First-principles data

Task: estimate the HSE result for the Br_O defect in HfZrO₄ (HZO) [Cmmm, no. 65] (site 4g, 1 × Hf + 2 × Zr, mean distance 2.10 Å, all Δμ = 0 relative to the elemental phases) (remark: a lower state may be missing; not checked against measurements).
Answer: formation energy with Fermi level in mid gap 4.81 eV, most stable charge with Fermi level in mid gap 1 e, formation energy with Fermi level at valence band top (charge +1) 2.15 eV, formation energy with Fermi level at valence band top (charge 0) 7.13 eV and formation energy with Fermi level at valence band top (charge -1) 12.13 eV

Q: What does RPBE//rev-vdW-DF2 give for the conversion of adsorbed CH₃C(CH₂)(CH₃)NH₂ and adsorbed oxygen into adsorbed CH₃C(CH)(CH₃)NH₂ and adsorbed OH on Ru(0001)?
A: The activation barrier from the separately adsorbed reactants is 1.40 eV.

Q: What does r²SCAN ΔSCF on r²SCAN+rVV10 geometries give for an O atom (bonded to C, and to 2 Mo of the surface) of intact adsorbed butanal on clean Mo(110) surface (coverage 0.89 × 10¹⁴ cm⁻²) (remark: its lab check passed, but had no case like this)?
A: The core-level O 1s binding energy (from the Fermi level, calibrated to one measured line) is 531.20 eV.

Q: What does r²SCAN give for interstitially incorporated Cu in amorphous Nb₂O₅ (total cell charge +2, mean over cells of the lowest-energy site) (remark: this method missed its lab check; a learned potential made the glass)?
A: The distance from Cu to its nearest atom is 1.94 Å.